1. RuO4 on Al-terminated RuAl(100) with 14.9 preadsorbed Al atoms per nm², 1.07 nm² cell: RPBE//rev-vdW-DF2 (remark: the same calculation in rev-vdW-DF2 missed its lab check on clean surfaces; the surface itself rearranges; an adsorbed state may be short-lived; it may split as it lands; the layer is metastable) energy of adsorption (negative = exothermic) -7.62 eV, coverage-induced change in adsorption energy from the clean surface (positive if weaker) -1.38 eV
2. amorphous InGaZnO4 of low density (5.53 g/cm³), H atom (of a hydroxyl; nearest O at 1.021 and 1.56 Å; its O has Ga at 1.90 Å (which has 4 O), Ga at 1.97 Å (6 O)) at interstitial H (charge -1; as a hydroxyl; nearest metals Ga at 2.4 Å, Ga at 2.5 Å, Zn at 2.5 Å, Zn at 2.7 Å and In at 2.9 Å): HSE06 on r2SCAN geometries (remark: such values missed their lab check, which had only other elements; a learned potential made the glass; metals trap two of the electrons, and in HSE06 such forms are almost never as stable as charge +1; includes a lasting rearrangement of the glass) ²H quadrupole coupling constant C_Q 0.148 MHz, quadrupole asymmetry parameter η 0.18
3. hcp Ru(0001) roughened by a half-monolayer strip of its own atoms between two straight steps, steps about 14.1 Å apart, 76 Å² surface cell: LAK + Boltzmann transport (remark: the same calculation in r2SCAN missed its lab check) degree of diffuse electron scattering, 1 - p (0 when purely specular) 0.453, thickness-normalized surface resistivity contribution, Δρ·t per surface, thick film, current-direction average 3.25 μΩ cm nm, single-surface contribution to Δρ·d in a thick film with [11-20] current parallel to the steps 1.92 μΩ cm nm, product of film thickness and extra resistivity from each surface of a thick film, in the [1-100] direction across the step edges 4.58 μΩ cm nm
4. m-zirconium dioxide, S atom occupying an O lattice site (S_O), on the O site with 3 Zr neighbours at a mean 2.09 Å, net spin 1 μB at charge +1 and 0 μB at charge 0: hybrid DFT (HSE06) (remark: it has rearranged away from the named sites; one charge is never the lowest (negative U); the host also self-traps holes; such barriers missed their lab check, and real ones can be far lower) ΔEb for hole capture, q = 0 (classical, from potential energy curves along the configuration coordinate) 0.15 eV, activation barrier for capture of a hole at charge 0, Marcus model 0.03 eV
5. dissociative electron attachment to gas-phase V(SH)4 producing V(SH)3⁻ and SH: B2GP-PLYP-D3(BJ)//ωB97X-D3(BJ) (remark: not checked against measurements) 0 K thermochemical threshold energy 0.71 eV
6. a single Au adatom on Si(100)-(2×1), with one H on each dimer atom: transition-state theory on HSE06//r2SCAN+rVV10 (remark: the same calculation in r2SCAN+rVV10 missed its lab check on barriers; the prefactor is assumed, and may be tenfold off) single-path hopping rate in the most favourable direction at 25 °C 0.029 s⁻¹, single-path hopping rate in the most favourable direction at 100 °C 27 s⁻¹, single-path hopping rate in the most favourable direction at 250 °C 74000 s⁻¹, single-path hopping rate in the most favourable direction at 400 °C 6.3e+06 s⁻¹
7. zinc-blende SiGe in F-43m, Ga–vacancy complex (Ga_Si–Va_Si), an ordered alloy, net spin 0 μB at charge -1 and 1 μB at charge -2: hybrid DFT (HSE06) (remark: the same atoms are lower as another defect; the spin is unsure; the pair isn't bound at some charges; such values missed their lab check) FWHM at 0 K of the luminescence from electron capture by a centre of charge -1 0.10 eV, emission FWHM at 0 K for hole capture in charge state -2 0.08 eV
8. a-SiO2 with 4.1 surface OH sites per nm², gain peak (mostly the wag of CH2 bonded to C and Si) in the infrared difference spectrum (after less before, reacting groups only, field normal to the surface, 20 cm-1 line width) of the step O-H* + Si(nPr)(OMe)3 → O-Si(nPr)(OMe)2* + MeOH, 1.5 nm² cell: r2SCAN+rVV10 (remark: not checked against measurements; one small patch, and a learned potential made the glass; the product may have lower forms) ΔIIR gained per cell (equal-height single line) 28 km/mol
9. gas-phase reaction TaCl4I → TaCl3I + Cl: a collision-limit estimate on PBE0-D3(BJ) (remark: not checked against measurements) log10 of an upper bound on the high-pressure rate constant in s⁻¹ at 200 °C -20.7, log10 of an upper bound on the high-pressure rate constant in s⁻¹ at 300 °C -14.1, log10 of an upper bound on the high-pressure rate constant in s⁻¹ at 400 °C -9.4
10. 2H-molybdenum disulphide, C–vacancy complex (C_S–Va_S), 2H polytype, at the measured lattice, charge 0, atom: S with 3 Mo at 2.38 to 2.42 Å, 3.3 Å from the defect: DFT (r2SCAN) net Bader charge on S in the ground state -0.62 e, Δq_Bader(S) relative to the pristine bulk 0.01 e
11. unsupported (101) nanosheet comprising 6 cationic layers of t-HfO2 (P42/nmc), indexed on a 3.6 × 3.6 × 5.2 Å cell, bare, doped with 2 Sc for Hf and 1 O vacancy per 45 Å² cell, dopants in the second cation layer: LDA on r2SCAN+rVV10 geometries (remark: the same calculation in r2SCAN+rVV10 missed its lab check; the doped film is only metastable; includes the doped film's leaving its phase with the dopants in the middle) segregation energy from the film's middle (negative if favorable) -0.003 eV per Sc
12. gaseous Si(NH2)(NMe2), name: amido(dimethylamido)silicon: B2GP-PLYP-D3(BJ)//ωB97X-D3(BJ) (remark: not checked against measurements) IE_v 8.48 eV, adiabatic ionization energy (AIE) 7.80 eV
13. the reactant complex of the gas-phase reaction HfCl4 + SiH3OH → Hf(OSiH3)Cl3 + HCl, singlet; second reactant: a molecular model of a lone silanol, in its smallest model; surface modeled: silica: ωB97X-D3(BJ) distance between the H and Cl atoms that become bonded in the reaction 2.61 Å, bond order (Mayer) of the H–Cl bond formed on going from reactants to products 0.03
14. amorphous ternary oxide containing indium and zinc in a mole ratio of 2 to 1, In atom (neighbours O at 2.05, 2.12, 2.15 and 2.35 Å; nearest metal In at 3.25 Å; 1.46 Å from the defect) with the most spin in its sphere at an O vacancy (charge +1; the missing O was bonded to 3 In; nearest metals In at 1.5 Å, In at 1.9 Å, In at 3.4 Å, Zn at 3.5 Å and In at 3.5 Å): HSE06 on r2SCAN geometries (remark: a learned potential made the glass; it may ionize in a larger cell; this form is never the stable one in HSE06) s-like net spin within the atom's PAW radius 0.089 electrons, p spin population ρp inside the atom's PAW sphere 0.071 electrons, l = 2 spin population in the atom's PAW augmentation sphere 0.010 electrons
15. the gas-phase dissociation AsH2(SMe) → AsH2 + SMe: r2SCAN-D4//ωB97X-D3(BJ) (remark: not checked against measurements) BDE at 0 K 2.37 eV
16. OH⁺ + TiCl(OH) + 2e⁻ fragmentation channel of gas-phase TiCl(OH)2 under electron impact: ωB97M-V//ωB97X-D3(BJ) (remark: not checked against measurements) 0 K thermochemical threshold energy 17.96 eV
17. epitaxial Al0.25Ga0.75N constrained to the in-plane lattice of its GaN(0001) substrate, Ga atom (bonded to 1 H at 1.83 Å and 4 N at 1.99 to 2.04 Å; bonded to the added H; 6.1 Å into the Al0.25Ga0.75N from the interface at the N face (000-1) of GaN) at interstitial H (charge -1; 5.4 Å into the Al0.25Ga0.75N from the interface at the N face (000-1) of GaN) in a stack: PBEsol ΔSCF on HSE06 geometries (remark: atoms' shifts narrowly missed their lab check; one small model of the interface; the alloy is an ordered stand-in) Ga 2p CLS vs. the same atom with the defect absent -0.68 eV, initial-state component of the Ga 2p CLS vs. the same atom in the defect-free cell -0.64 eV, final-state contribution to the Ga 2p core-level shift relative to the same atom without the defect -0.04 eV
18. the reaction cyclo[CH(SiH2)CHCHCHCH]* → cyclo[CH(SiH)CHCHCHCH]* + H* on Si-terminated TaSi2(10-12): RPBE//rev-vdW-DF2 Ea from the adsorbed reactant 0.83 eV
19. the gas-phase dissociative electron attachment e⁻ + SiMe3(acac) → SiMe3 + acac⁻, acac: acetylacetonato: ωB97M-V//ωB97X-D3(BJ) (remark: not checked against measurements) 0 K thermochemical threshold energy 1.57 eV
20. 4H-SiC(0001) with a monolayer of OH (one on each top Si site), N atom (in C5H9N2, which has no bond to the surface; bonded to 3 C; one of 2 alike) of reacted 1,3-dimethylimidazol-2-ylidene (turned into C5H9N2 (with H from the slab, with no bond to the surface)), coverage 1.02 per nm²: HSE06 ΔSCF on r2SCAN+rVV10 geometries (remark: an idealized termination; other products may be lower; less sure, as electrons probably drifted into a level that the hole pulls down) N 1s core ionization energy (relative to the vacuum level of the surface with no adsorbate, calibrated using one experimental peak) 407.68 eV
21. adsorbed Pt4 cluster on otherwise adsorbate-free wurtzite ZnO(10-10), lowest form found, unreacted with the surface: DFT-PBEsol (remark: the same calculation in r2SCAN+rVV10 missed its lab check; rests on an intact structure that is metastable against reacting with the surface) Eb/n relative to isolated adatoms (positive = attractive) 1.35 eV, energy required to detach a single atom from the cluster onto the bare surface as an isolated adatom 1.77 eV, energy per atom above the bulk-metal reference 1.90 eV, ΔE of fission into supported clusters of size 2 and 2 2.98 eV
22. amorphous In-Ga-Zn oxide (In:Ga:Zn = 2:1:1), O atom (bonded to 2 In and 1 Ga at 1.91 to 2.23 Å), defect-free, quenched sample 1: r2SCAN with semicore states (remark: such values missed their lab check; a learned potential made the glass) ¹⁷O quadrupole coupling constant (C_Q) 4.10 MHz
23. CH2OH* → CHOH* + H* on the Si-terminated CoSi2(111) surface: RPBE//rev-vdW-DF2 Ea from the adsorbed reactant 0.55 eV
24. amorphous phase of In-Ga-Zn-O with 4:2:3 cation stoichiometry, In atom (with a share of the trapped electrons; neighbours O at 2.11, 2.18, 2.21 and 2.38 Å; nearest metal Ga at 2.76 Å; 3.03 Å from the defect) at interstitial H (charge -1; as a hydroxyl; nearest metals Zn at 2.7 Å, Ga at 2.7 Å, Zn at 2.7 Å, In at 2.8 Å and In at 3.0 Å): DFT (r2SCAN) (remark: such values missed their lab check, which had only other elements; a learned potential made the glass; metals trap two of the electrons, and in HSE06 such forms are almost never as stable as charge +1; includes a lasting rearrangement of the glass; the sign means little, as η is near 1) ¹¹⁵In NQCC (C_Q) 206 MHz, quadrupole asymmetry parameter η 0.97